Calculated properties

* antimony trisulfide (Sb₂S₃) (space group R3̄m, no. 166): PBEsol, on the structure from r²SCAN+rVV10 PBEsol high-frequency dielectric constant 18.02 [observed: Sb2S3 (phase not stated): electronic permittivity = 9.5 (single crystal, along c, 90 K, far-infrared reflectivity)]
* Ca₂Na₄O (space group P3̄m1, no. 164): r²SCAN V/N 29.7 Å³ per atom
* Cl₆Ge₃Te₂ (space group P1̄, no. 2): r²SCAN+rVV10 E_f -0.77 eV atom⁻¹
* NiO₆Pt₂ (space group C2/c, no. 15): r²SCANh total magnetic moment per atom 0.00 μ_B/atom
* potassium cuprate(III) (KCuO₂) (space group Cmcm, no. 63), temperature: 300: r²SCAN+U largest principal value of the r2SCAN+U BTE lattice thermal conductivity tensor at 300 K 13.20 W/m-K, κl,avg (300 K, isotopically pure, BTE, r²SCAN+U) 6.28 W/m-K, r2SCAN+U BTE 4ph share of heat-carrying phonon scattering at T = 300 K 15.2 %, MFP above which phonons contribute half of κL at 300 K from the Boltzmann transport equation with r²SCAN+U 8.2 nm, a-axis lattice thermal conductivity κ_lat at 300 K (r2SCAN+U, phonon BTE) 2.04 W/m-K, κ_lat,b (300 K, BTE, r²SCAN+U) 3.35 W/m-K
* AlHfMg₃N₈Ti₃ (space group R3̄m, no. 166): r²SCAN elastic shear modulus 172 GPa, Young's modulus (Y) 414 GPa
* CsLiBe2I6 (space group P1): r²SCAN+rVV10 total magnetic moment per atom 0.00 μ_B/atom
* Y4Al4O11 (space group P1), (112) surface: r²SCAN (remark: may be polar) specific surface energy 1.57 J/m^2
* SrCu4Zn2 (space group Pnma): r²SCAN V/N 15.7 Å³ per atom
* ThSbNSe2 (space group P21/m), temperature: 300: Boltzmann equation in PET-MAD, on a structure that the potential relaxed and DFT didn't average κL at 300 K (MLIP, BTE) 3.52 W/m-K, lattice contribution to the thermal conductivity at 300 K, maximum over all directions (Boltzmann transport, machine-learnt potential) 5.65 W/m-K, lowest directional lattice thermal conductivity at 300 K from the Boltzmann transport equation with a machine-learning interatomic potential 0.56 W/m-K, max-to-min anisotropy ratio of the phonon thermal conductivity at 300 K from BTE calculations with a machine-learned force field 10.07, average isotopically pure lattice thermal conductivity at 300 K (BTE, machine-learning potential) 3.55 W/m-K, mean frequency-normalised phonon linewidth at 300 K from MLIP-based Boltzmann transport 2.20 %
* As₄Ga₂GeZn (space group I4̄2m, no. 121): r²SCAN+rVV10 elastic shear modulus 46 GPa, Young's modulus (Y) 114 GPa
* BeS₄Zn₃ (space group P4̄3m, no. 215): G0W0 with spin-orbit coupling calculated Eg 4.41 eV
* RuSc₂Sn (space group F4̄3m, no. 216): r²SCAN E_f -0.55 eV atom⁻¹
* MgPb₄S₄Se (space group C2/m, no. 12): HSE calculated Eg 1.03 eV
* Mn₂NRu₄ (space group P3̄m1, no. 164): r²SCAN largest atomic magnetic moment 2.90 Bohr magnetons, saturation magnetic polarisation Js 0.00 T, abs((N_↑ − N_↓)/(N_↑ + N_↓)) at EF 0.00 %, min(E_non-FM) − EFM -198 meV per magnetic atom
* Bi4Te (space group P3m1): HSE06, intrinsic part, bands filled at 300 K intrinsic spin Hall conductivity calculated with HSE06 771 ħ/e S/cm, SHC for spin along the spin-current direction (HSE06) 181 ħ/e S/cm